DFT results

At the r²SCAN level, Co2FeSe4 (Cm) shows a worst-axis ρ<sub>0λ</sub> of 141 ×10⁻¹⁶ Ω m². According to r²SCAN, Ca<sub>3</sub>Cu<sub>3</sub>Ga<sub>8</sub> (C2/m, no. 12) has a worst-axis ρ<sub>0λ</sub> of 24.5 ×10⁻¹⁶ Ω m². At the r²SCAN level, SrFe<sub>2</sub>Si<sub>2</sub> (Fddd, no. 70) shows a worst-axis ρ<sub>0λ</sub> of 95.3 ×10⁻¹⁶ Ω m². According to r²SCAN, EuPd<sub>2</sub>P<sub>2</sub> (I4/mmm, no. 139) has a worst-axis ρ<sub>0λ</sub> of 18.4 ×10⁻¹⁶ Ω m².